InGaAlSb$_3$ (Imm2, No. 44) by PET-OMat-S (machine-learned potential) => volume 32 Å³/atom
MgAlCH (P4/mmm, No. 123), [110] axis strained by +1.5%, remaining dimensions unchanged by PBEsol => lowest optical-branch frequency at the BZ center (negative for an imaginary mode) 181.0 cm-1
MgGeZnO$_3$ (P3m1, No. 156) by MACE-MPA-0 (machine-learned potential) => lowest optical-branch frequency at the BZ center (negative for an imaginary mode) 37.59 cm-1
Ti$_2$IrPtSi$_4$ (Pm, No. 6), [010], [100] shear strain component = +0.75% by vdW-DF-C09 => electronic DOS in a window of about ±0.2 eV centered on the Fermi energy 0.443 states/eV per atom
Ga$_2$AlNSb$_2$ (I$\bar{4}$m2, No. 119), (110) biaxial strain, ε = -1% by PET-MAD-S 1.6 (machine-learned potential) => volume 22 Å³/atom
Mg$_2$Zn$_3$O$_5$ (C2/m, No. 12), [010], [100] shear strain component = +1.5% by PBE => avg. NN distance r$_{NN}$ 2.127 Å, shortest Zn–neighbor distance in the first coordination shell 2.139 Å, distance from Zn to its farthest first-shell neighbor 2.203 Å
Al4HfC4 (P-3m1) by optB88-vdW (remark: doubtful: it includes the strain energy of another functional's geometry) => heat of formation -0.5 eV atom⁻¹
anatase TiO$_2$, (110) plane strained biaxially by -3%, remaining dimensions unchanged by GFN1-xTB (tight binding) => lowest optical-branch frequency at the BZ center (negative for an imaginary mode) -59.97 cm-1
Ca$_2$CrNiO$_6$ (P4/mmm, No. 123) by BLYP (remark: doubtful: it includes the strain energy of another functional's geometry) => heat of formation -2.1 eV atom⁻¹
GeSi$_3$O$_8$ (C2, No. 5), +1.6% uniaxial strain parallel to [010] by rigid-ion Morse (force field) => E(ε) − E(0) 0.452 meV/atom, tension-positive uniaxial stress 0.609 GPa
CoNiAl$_2$ (P4/mmm, No. 123), (001) biaxial strain, ε = +2% by PBEsol => lattice strain Δd/d$_0$ of the (001) planes -2.840 %
Ga$_5$PAs$_3$Sb (Cm, No. 8) by r2SCAN => electron effective mass m* 0.06 m0